Calculated properties

GdNiIn4Ge2 (R-3m) / r²SCAN / electronic density of states near the Fermi level (within about 0.2 eV) 0.188 states/eV per atom / spin polarisation of the electronic states near the Fermi level 6.16 % / highest spin magnetic moment among all atomic sites 6.793 Bohr magnetons
orthorhombic Cu5 Ta1 (Cmmm), keeping the TaRh$_{5}$ lattice / PBEsol / computed E$_{g}$ 0.00 eV